- amorphous SiO2, one CH4 molecule, at one cell's lowest site, centred 3 Å from the nearest atom of the undisturbed glass, closest contact H to O 2.44 Å, at rest: r²SCAN+rVV10 (remark: a learned potential made the glass) 7th highest harmonic frequency from the guest-only partial Hessian 1320 cm-1, 8th highest harmonic frequency from the guest-only partial Hessian 1320 cm-1, 9th highest harmonic frequency from the guest-only partial Hessian 1310 cm-1, 10th highest harmonic frequency from the guest-only partial Hessian 310 cm-1, 11th highest harmonic frequency from the guest-only partial Hessian 190 cm-1, 12th highest harmonic frequency from the guest-only partial Hessian 180 cm-1